At the DFT-r2SCAN level, ScFe2 (I4/mmm) shows an energy of formation of 0.02 eV/atom.
At the r²SCANh level, trigonal LiBeAlF₆ (P312) shows an energy of formation of -3.47 eV/atom.
According to DFT-r2SCAN, rock salt GdBi has an energy of formation of -1.09 eV/atom.
At the HSE06+D3 level, trigonal EuB₂O₃F₂ (P31m) shows an energy of formation of -3.10 eV/atom.